Calculated properties

Formula & Case & Method & Remark & Result \\
\hline
α-cristobalite SiO2(101) surface with 4.9 single silanol groups/nm² & reaction O-H* + SiMe2Cl2 → O-SiMe2Cl* + HCl (first ligand exchange), simulation cell of area 1.63 nm² & HSE06-D3(BJ)//r2SCAN+rVV10 with a ωB97M-V cluster correction & r2SCAN+rVV10 missed its lab check on barriers & activation energy Ea measured from the adsorbed state 0.91 eV; E(TS) − E(separated reactants) 0.29 eV; reverse barrier height measured from the adsorbed product state 0.99 eV; overall ΔE‡ including the desorption step (greatest rise from any state to any that follows it) 0.91 eV \\
GaAs(110) clean surface & reaction Sb(CH3)3(g) → Sb(CH3)2* + CH3* (dissociative adsorption; Sb(CH3)2 goes to the As atom and CH3 to the Ga atom) at two top atoms that face each other across a trough (bare Ga and bare As), surface supercell of 1.35 nm² & ωB97M-V//r2SCAN+rVV10 & r2SCAN+rVV10 missed its lab check on barriers; a higher saddle may lie on the way & Ea from the adsorbed state 1.73 eV; apparent barrier referenced to separated reactants 0.55 eV; barrier for the reverse reaction 1.29 eV \\
H-terminated Ge(110) (one H per surface Ge atom) & etch step (*Ge)(*GeH)2Ge(OH) + H2O(g) + H2O(g) → (*Ge)(*GeH)Ge(OH)2 + *GeH2 + H2O(g) (H2O breaking the Ge-Ge chain bond, with a second H2O as the proton's relay), in-plane cell area of 1.36 nm² & rev-vdW-DF2//r2SCAN+rVV10 & r2SCAN+rVV10 missed its lab check on barriers; a lower path may exist & Ea (from the adsorbed state) 2.25 eV; ΔE‡ measured from the separated reactants 1.43 eV; activation energy of the reverse reaction starting from the adsorbed products 0.78 eV \\
GaN(0001), with OH on three in four of the top Ga atoms and H2O on the rest & reaction O-H* + Ti(NMe2)4 → O-Ti(NMe2)3* + HNMe2 (first ligand exchange), 1.05 nm² cell & RPBE//r2SCAN+rVV10 & r2SCAN+rVV10 missed its lab check on barriers; a higher saddle may lie on the way; other bonds change too; the polar slab has an unscreened field; the saddle covers only a later part of the step; the saddle may be that of another motion & activation energy (largest minimum-to-saddle rise) 0.43 eV; apparent barrier referenced to separated reactants 1.11 eV \\
GaSb(110) clean surface & reaction PH3(g) → PH2* + H* (dissociative adsorption; PH2 goes to the Ga atom and H to the Sb atom) at two bonded surface atoms (bare Ga and bare Sb), surface supercell of 1.58 nm² & ωB97M-V//r2SCAN+rVV10 & r2SCAN+rVV10 missed its lab check on barriers & Ea from the adsorbed state 1.72 eV; apparent barrier referenced to separated reactants 0.95 eV; barrier for the reverse reaction 1.00 eV \\
LaF3(0001) & ligand transfer F* + BCl3 → Cl* + BFCl2, which hands Cl to a top La atom (originally bonded to 9 F; already with 2 Cl in place of as many F), cell area 1.33 nm² & ωB97M-V//r2SCAN+rVV10 & r2SCAN+rVV10 missed its lab check on barriers; other bonds change too; the saddle may be that of another motion & Ea from the adsorbed state 0.31 eV; energy of the TS referenced to the separated reactants -1.02 eV; activation energy of the reverse reaction, measured from the adsorbed products 0.22 eV \\
hydroxylated β-Ga2O3(010), with 5.8 terminal OH and 5.8 bridging OH per nm² & reaction O-H* + AlCl3 → O-AlCl2* + HCl (first ligand exchange), 1.37 nm² cell & rev-vdW-DF2//r2SCAN+rVV10 & r2SCAN+rVV10 missed its lab check on barriers; a lower path may exist; the saddle may be that of another motion & energy barrier measured from an intermediate 1.00 eV; apparent barrier referenced to separated reactants -1.81 eV; reverse barrier from an intermediate 1.00 eV \\
H-terminated Si0.5Ge0.5(100)-(2×1) with one H per dimer atom & etch step (*Ge)2(*SiH)Ge• + CH3Cl(g) → (*Ge)2(*SiH)GeCl + CH3(g) (the dangling bond taking Cl from CH3Cl), in-plane cell area of 1.22 nm² & HSE06-D3(BJ)//r2SCAN+rVV10 & this method missed its lab check on barriers; one random arrangement of the alloy; semilocal DFT tends to lower or remove radicals' barriers & Ea (from the adsorbed state) 0.64 eV; ΔE‡ measured from the separated reactants 0.35 eV; activation energy of the reverse reaction starting from the adsorbed products 0.44 eV; effective activation energy Ea,eff (largest rise from any state to any subsequent state, desorption included) 0.64 eV \\
HfF4(100) & ligand transfer F* + HBr → Br* + HF, which hands Br to a top Hf atom (originally bonded to 6 F), 1.52 nm² cell & RPBE//r2SCAN+rVV10 & r2SCAN+rVV10 missed its lab check on barriers; a lower path may exist & Ea from the adsorbed state 0.32 eV; energy of the TS referenced to the separated reactants 0.53 eV; activation energy of the reverse reaction, measured from the adsorbed products 0.08 eV \\
bare α-Al2O3(0001) & reaction SiH(NMe2)3 → SiH(NMe2)2* + NMe2* (dissociative adsorption), simulation cell of area 1.37 nm² & HSE06-D3(BJ)//r2SCAN+rVV10 & r2SCAN+rVV10 missed its lab check on barriers & activation energy Ea measured from the adsorbed state 0.56 eV; E(TS) − E(separated reactants) -2.10 eV \\
amorphous Si3N4 with NH2 and NH surface densities of 4.3 and 4.3 nm⁻² & etch step (*N)2SiF2 + HF(g) + HF(g) → (*N)SiF3 + *NH + HF(g) (HF breaking the Si-N back bond, with a second HF as the proton's relay; once the site has reacted with 1 HF), central Si with r(Si–F) = 1.59, 1.61 Å and r(Si–N) = 1.73, 1.75 Å before reaction, scissile bond 1.73 Å, A_cell = 1.16 nm² & rev-vdW-DF2//r2SCAN+rVV10 & r2SCAN+rVV10 missed its lab check on barriers; a higher saddle may lie on the way; a proton is already shared or passed in the adsorbed state; its edge-sharing tetrahedra may be unusually reactive; one patch of a glass that a learned potential made; one site of one small amorphous model; the surface is metastable, as it has a lower form & Ea (from the adsorbed state) 1.48 eV; effective activation energy Ea,eff (largest rise from any state to any subsequent state, desorption included) 1.56 eV \\
Br-terminated Si(111) (one Br per surface Si atom) & etch step (*Si)3SiBr + H2O(g) → (*Si)2SiBr(OH) + *SiH (H2O breaking the Si-Si back bond), in-plane cell area of 1.15 nm² & HSE06-D3(BJ)//r2SCAN+rVV10 with a ωB97M-V cluster correction & r2SCAN+rVV10 missed its lab check on barriers; a higher saddle may lie on the way & Ea (from the adsorbed state) 2.92 eV; effective barrier (largest energy rise from an earlier to a later state along the pathway) 2.92 eV \\
amorphous La2Si2O7 & reaction Si-O + H2 → Si-H + H-O of one molecule with one Si-O bond, at one 1.64 Å bond picked for a low product, with the attacked Si bonded to 4 O, and the leaving O to 1 Si and 2 La at angles of 96° and 108° to the bond & rev-vdW-DF2 on r2SCAN+rVV10 geometries & barely checked against measurements; a learned potential made the glass; other bonds change too; probably about 0.2 eV too low, to judge by coupled cluster on molecules; the search is unsure in glasses with a metal; the highest of 3 saddles; includes the molecule's move from another atom, where it may react more easily; a higher saddle may lie on the way & E_act with respect to the molecule's most favorable state next to the bond 1.17 eV \\
CaF2(111) & ligand transfer F* + Sn(acac)2 → acac* + SnF(acac), which hands acac to a top Ca atom (originally bonded to 7 F), 1.52 nm² cell & HSE06-D3(BJ)//r2SCAN+rVV10 & r2SCAN+rVV10 missed its lab check on barriers; a higher saddle may lie on the way; a lower path may exist & Ea from the adsorbed state 0.74 eV; energy of the TS referenced to the separated reactants -0.51 eV; activation energy of the reverse reaction, measured from the adsorbed products 0.81 eV; Ea,overall (largest rise from any state to a later one, incl. desorption) 1.41 eV \\
hydroxylated monoclinic HfO2(-111), with 2.3 terminal OH and 2.3 bridging OH per nm² & reaction O-H* + NbF5 → O-NbF4* + HF (first ligand exchange), 1.31 nm² cell & rev-vdW-DF2//r2SCAN+rVV10 & r2SCAN+rVV10 missed its lab check on barriers; other bonds change too & activation energy Ea measured from the adsorbed state 0.97 eV; overall ΔE‡ including the desorption step (greatest rise from any state to any that follows it) 1.14 eV \\
H-terminated diamond(111) with a single H on every uppermost C atom & etch step (*C)3CH + H(g) → (*C)2CH2 + *C• (H• breaking the C-C back bond), in-plane cell area of 0.88 nm² & HSE06-D3(BJ)//r2SCAN+rVV10 & this method missed its lab check on barriers; a lower path may exist; semilocal DFT tends to lower or remove radicals' barriers & Ea (from the adsorbed state) 2.22 eV; ΔE‡ measured from the separated reactants 2.23 eV; reverse activation barrier 0.61 eV; effective barrier (largest energy rise from an earlier to a later state along the pathway) 2.23 eV \\